Compound	Space group	Theory	Remark	CBM effective mass [m_0]
AsSbSe2Te	Cm, no. 8	r2SCAN+D3(BJ)	-	0.17
Zn5S3SeTe	Imm2	LDA	-	0.13
Br3Cl3Cs2Pu	P1, no. 1	r²SCAN	doubtful	2.96
Pb3Se2Te2Zn	R3m, no. 160	r²SCAN	-	0.20
Cs2Te5	C2/m, no. 12	MS2	-	0.33
BiHS2	C2/m, no. 12	rVV10	-	0.20
Cd5PbSe6	C2/m, no. 12	HSE03	-	0.22
CsIF6 (cesium hexafluoroiodate(V))	R-3m, no. 166	r²SCAN	doubtful	2.98
Mg2SiGeP3Bi	P1	HLE16	-	0.19
AuHfIn	F-43m, no. 216	PBEsol	-	0.30
GeS6Si2	Fdd2, no. 43	r²SCAN	-	0.94
Al2Ga3P2Sb3	R3m, no. 160	PBEsol	doubtful: the gap is so narrow that the bands may be inverted	0.13
InNaS2	P-3m1, no. 164	LDA	-	0.17
Cs2Cu2SSe	Amm2, no. 38	TASK	-	0.44
Ba2GeO4 (dibarium germanate)	Ama2, no. 40	r²SCAN	-	0.41
Br6CaCs2Sr	Fm-3m, no. 225	PBEsol	-	0.34
Ca5F4N4Sr3	Cm, no. 8	LDA	-	0.42
Cl2H4LuS4Y	Pm, no. 6	PBEsol	-	0.69
In5Sb3Te3	Pmm2, no. 25	r²SCAN	doubtful: the gap is so narrow that the bands may be inverted	0.06
SrPdO3	P63mc	PBEsol	-	1.80
Ca2SiO4 (calcium orthosilicate)	Pbam, no. 55	AM05	-	0.51
BaLi2Te2	P-3m1, no. 164	PBEsol	doubtful	0.57
Ba2Lu2O5	Ima2, no. 46	PBEsol	-	0.47
Rb3Sc3Se5Te	Cm, no. 8	r²SCAN	doubtful	0.70
CrGaNb2O8	C2/m	PBEsol	-	0.91
BrCl3Cs2I2Pb2	Amm2, no. 38	BEEF-vdW	-	0.23
AlGaPSb	Pmc2_1, no. 26	MS2	-	0.19
Cd3SeTe4Zn2	I-4m2, no. 119	PBEsol+U	-	0.06
Br4LiY	C2/m, no. 12	GAM	doubtful	1.15
Be2Se2TeZn	I-4m2, no. 119	PBEsol	-	0.38
LiCu3O2	P2	PBEsol+D3	-	0.99
ZrGeO4	Cmmm	PBEsol	-	0.37